Crystal  Space group  Functional  Calculated min. direct gap [eV]
Al2AsSb  P3m1  MS2  0.857